Calculated properties

r2SCAN run on KSb4F13 (110) surface [No. 82], terminated by half a layer of K, with F beneath, from the bulk band edges finished: ionization energy = 7.60 eV
HSE06 run on Ba3Ti2O7 (100) surface [No. 139], Ba3Ti2O7-terminated, with Ba3Ti2O7 beneath, from the bulk band edges finished: ionization energy = 5.28 eV
r2SCAN run on Na2LiBe2F7 [P-421m], (100) surface, ending in F over BeF, from the bulk band edges finished: ionization energy = 8.88 eV
r2SCAN run on Sr2Cu2CoO2S2 [I4/mmm], (101) surface, ending in CoO over S, from the bulk band edges finished: ionization energy = 4.67 eV
r2SCAN+U run on NiSb3(PO4)6 (0001) surface [No. 146], Sb-terminated, with 3 O beneath, from the bulk band edges finished: ionization energy = 7.78 eV
r2SCAN run on Sr2Al6O11 (001) surface [No. 58], terminated by 2 O (out of AlO4), with Al2O2 beneath, from the bulk band edges finished: ionization energy = 6.90 eV
r2SCAN run on LiPdGaF6 (0001) surface [No. 163], terminated by half a layer of Pd, with 3 F beneath, from the bulk band edges finished: ionization energy = 8.62 eV
r2SCAN run on Ba2CuF6 (104) surface [No. 139], terminated by 1.5 F (out of CuF6), with Ba, CuF4.5 (out of CuF6) and Ba beneath, from the bulk band edges finished: ionization energy = 5.40 eV
HSE06 run on PtGeSe [Pca21], (010) surface, ending in Se over Pt, from the bulk band edges finished: ionization energy = 5.91 eV
HSE06 run on In3GaSb4 [I-42m], (101) surface, ending in In over Sb, from the bulk band edges finished: ionization energy = 4.81 eV
r2SCAN run on pyrochlore Y2Ti2O7 [Fd-3m], (100) surface, ending in half a plane of Y2Ti2 over O, from the bulk band edges finished: ionization energy = 6.69 eV
HSE06 run on LaSc3(BO3)4 (lanthanum scandium borate) [No. 15], (10-2) surface plane, terminated by half a layer of B4O12, with LaSc3 beneath, from the bulk band edges finished: ionization energy = 8.47 eV
r2SCAN run on SrRuO3 [P21/m], (11-1) surface, ending in O over O and Ru, from the bulk band edges finished: ionization energy = 4.40 eV
HSE06 run on Al2SeO6 (101) surface [No. 58], O-terminated, with AlO beneath, from the bulk band edges finished: ionization energy = 8.85 eV
r2SCAN+rVV10 run on Ge2Se3S (20-1) surface [No. 8], Se-terminated, with Se and 2 Ge beneath, from the bulk band edges finished: ionization energy = 6.01 eV
HSE06 run on type-I clathrate silicon (110) surface, terminated by 2 Si, with 2 Si, Si and Si beneath, from the bulk band edges finished: ionization energy = 5.43 eV [experimental value: Si (Fd-3m): ionisation energy = 5.3 eV (single crystal, (110) face, clean reconstructed surface)]
r2SCAN+U+rVV10 run on β-K2SO4-type rubidium tetrachlorocobaltate(II), (001) surface plane, Rb-terminated, with 2 Cl beneath, from the bulk band edges finished: ionization energy = 6.15 eV
HSE06 run on Ba2In2O5 (barium indate) [No. 25], (010) surface plane, terminated by half a layer of InO, with O beneath, from the bulk band edges finished: ionization energy = 4.17 eV
r2SCAN run on NaUP3O11 (100) surface [No. 14], terminated by 2 O, with O beneath, from the bulk band edges finished: ionization energy = 7.56 eV
HSE06 run on CaZnO2 (001) surface [No. 62], O-terminated, with Zn beneath, from the bulk band edges finished: ionization energy = 7.83 eV
r2SCAN+rVV10 run on Cd4TeSe3 (110) surface [No. 215], Cd2TeSe-terminated, with Cd2Se2 beneath, from the bulk band edges finished: ionization energy = 5.87 eV
HSE06 run on AgZnPS4 (110) surface [No. 33], S-terminated, with AgS beneath, from the bulk band edges finished: ionization energy = 7.23 eV
r2SCAN run on lanarkite-type dilead molybdate (001) surface, O-terminated, with Mo beneath, from the bulk band edges finished: ionization energy = 7.36 eV
r2SCAN+rVV10 run on ZnIn2SnAs4 [I-42m], (110) surface, ending in ZnSnAs2 over As, from the bulk band edges finished: ionization energy = 5.13 eV